Calculated properties

formula  case  method  remark  result
amorphous In-Ga-Zn oxide (In:Ga:Zn = 1:1:4)  hydroxyl's O at interstitial H (charge +1)  r2SCAN with half a core hole  such values missed their lab check; a learned potential made the glass; most sites include a lasting rearrangement of the glass  centroid of the O K-edge absorption (over 528 to 548 eV, with 1 eV broadening, calibrated to ZnO's measured peak, mean over the 6 sites where it's bonded to 1 In and 2 Zn) 540.18 eV; centroid of the O K-edge absorption (over 528 to 548 eV, with 1 eV broadening, calibrated to ZnO's measured peak, mean over the 5 sites where it's bonded to 3 Zn) 540.14 eV; shift of the onset of the O K-edge absorption (relative to the same atom without the defect, mean over 23 sites) 1.92 eV; shift of the onset of the O K-edge absorption (relative to the same atom without the defect, lowest of 23 sites) 1.35 eV; shift of the onset of the O K-edge absorption (relative to the same atom without the defect, highest of 23 sites) 2.61 eV; scatter (1σ) of the shift of the onset of the O K-edge absorption (over 23 sites) 0.27 eV
low-density a-InGaZnO4 (ρ = 4.75 g/cm³)  O atom (of those within 4 Å) whose 1s level changes most at an O vacancy (charge 0)  r2SCAN with half a core hole  such values missed their lab check; a learned potential made the glass; some sites aren't minima in HSE06; some sites include a lasting rearrangement of the glass  centroid of the O K-edge absorption (over 528 to 548 eV, with 1 eV broadening, calibrated to ZnO's measured peak, mean over the 5 sites where it's bonded to 2 In and 1 Zn) 538.43 eV; centroid of the O K-edge absorption (over 528 to 548 eV, with 1 eV broadening, calibrated to ZnO's measured peak, mean over the 6 sites where it's bonded to 1 In, 1 Ga and 1 Zn) 538.68 eV; shift of the onset of the O K-edge absorption (relative to the same atom without the defect, mean over 32 sites) -0.51 eV; shift of the onset of the O K-edge absorption (relative to the same atom without the defect, lowest of 32 sites) -1.51 eV; shift of the onset of the O K-edge absorption (relative to the same atom without the defect, highest of 32 sites) 0.23 eV; scatter (1σ) of the shift of the onset of the O K-edge absorption (over 32 sites) 0.38 eV
amorphous In-Ga-O with In:Ga = 1:1  hydroxyl's O at interstitial H (charge +1)  LAK with a full core hole on r2SCAN geometries  such values missed their lab check; a learned potential made the glass; some sites include a lasting rearrangement of the glass  centroid of the O K-edge absorption (over 528 to 548 eV, with 1 eV broadening, calibrated to ZnO's measured peak, mean over the 5 sites where it's bonded to 2 In) 539.24 eV; centroid of the O K-edge absorption (over 528 to 548 eV, with 1 eV broadening, calibrated to ZnO's measured peak, mean over the 9 sites where it's bonded to 2 In and 1 Ga) 539.60 eV; centroid of the O K-edge absorption (over 528 to 548 eV, with 1 eV broadening, calibrated to ZnO's measured peak, mean over the 5 sites where it's bonded to 3 In) 539.19 eV; centroid of the O K-edge absorption (over 528 to 548 eV, with 1 eV broadening, calibrated to ZnO's measured peak, mean over the 9 sites where it's bonded to 1 In and 1 Ga) 539.70 eV; shift of the onset of the O K-edge absorption (relative to the same atom without the defect, mean over 32 sites) 1.95 eV; shift of the onset of the O K-edge absorption (relative to the same atom without the defect, lowest of 32 sites) 0.84 eV
amorphous mixed oxide of indium, gallium and zinc in the atomic proportions 2:3:1  random O atom, in the absence of defects  r2SCAN with a full core hole  such values missed their lab check; a learned potential made the glass  centroid of the O K-edge absorption (over 528 to 548 eV, with 1 eV broadening, calibrated to ZnO's measured peak, mean over the 3 sites where it's bonded to 2 Ga and 2 Zn) 538.88 eV; centroid of the O K-edge absorption (over 528 to 548 eV, with 1 eV broadening, calibrated to ZnO's measured peak, mean over the 4 sites where it's bonded to 3 Ga) 538.81 eV; centroid of the O K-edge absorption (over 528 to 548 eV, with 1 eV broadening, calibrated to ZnO's measured peak, mean over the 9 sites where it's bonded to 2 In and 1 Ga) 538.51 eV; centroid of the O K-edge absorption (over 528 to 548 eV, with 1 eV broadening, calibrated to ZnO's measured peak, mean over the 3 sites where it's bonded to 2 In and 2 Ga) 538.63 eV; centroid of the O K-edge absorption (over 528 to 548 eV, with 1 eV broadening, calibrated to ZnO's measured peak, mean over the 6 sites where it's bonded to 2 In, 1 Ga and 1 Zn) 538.42 eV; centroid of the O K-edge absorption (over 528 to 548 eV, with 1 eV broadening, calibrated to ZnO's measured peak, mean over the 13 sites where it's bonded to 1 In and 2 Ga) 538.59 eV
amorphous Ga-Zn oxide (Ga:Zn = 1:5)  hydroxyl's O at interstitial H (charge +1)  LAK with a full core hole on r2SCAN geometries  such values missed their lab check; a learned potential made the glass; some sites include a lasting rearrangement of the glass  centroid of the O K-edge absorption (over 528 to 548 eV, with 1 eV broadening, calibrated to ZnO's measured peak, mean over 28 sites) 539.44 eV; centroid of the O K-edge absorption (over 528 to 548 eV, with 1 eV broadening, calibrated to ZnO's measured peak, lowest of 28 sites) 539.01 eV; centroid of the O K-edge absorption (over 528 to 548 eV, with 1 eV broadening, calibrated to ZnO's measured peak, highest of 28 sites) 540.04 eV; scatter (1σ) of the centroid of the O K-edge absorption (over 28 sites) 0.25 eV; centroid of the O K-edge absorption (over 528 to 548 eV, with 1 eV broadening, calibrated to ZnO's measured peak, mean over the 5 sites where it's bonded to 1 Ga and 2 Zn) 539.32 eV; centroid of the O K-edge absorption (over 528 to 548 eV, with 1 eV broadening, calibrated to ZnO's measured peak, mean over the 19 sites where it's bonded to 3 Zn) 539.47 eV